Computed values

an independent-particle absorption spectrum (r2SCAN, shifted to HSE06's gap) gives Li2TiSiO5 [P4/nmm] (gap: HSE06, wavelength: 589, thickness: 500) a Abbe number of 43.7.
an independent-particle absorption spectrum (r2SCAN, shifted to HSE06's gap) predicts that NaAg(NO2)2 [Fdd2] (gap: HSE06, wavelength: 589, thickness: 500) has a Abbe number of 21.2.
r2SCAN+U gives KFeO2 [Pna21] (gap: own, wavelength: 589, thickness: 500) a Abbe number of 11.8.
an independent-particle absorption spectrum (r2SCAN+D4, shifted to HSE06's gap) gives GaGe2Br7 [P-1] (gap: HSE06, wavelength: 589, thickness: 500) a Abbe number of 15.6.